{"compound": "interstitial H solute at the Σ5 symmetric tilt grain boundary with boundary plane (310) and tilt axis [001] in L1_2-structured Al3Sc", "system": "0.95 solute atoms per nm²", "method": "r²SCAN", "smallest distance between an hydrogen atom and any aluminum atom [Å]": 1.88, "smallest distance between an hydrogen atom and any scandium atom [Å]": 2.03, "extra boundary-normal displacement of the grains compared with the clean boundary (positive = expansion) [Å]": 0.02}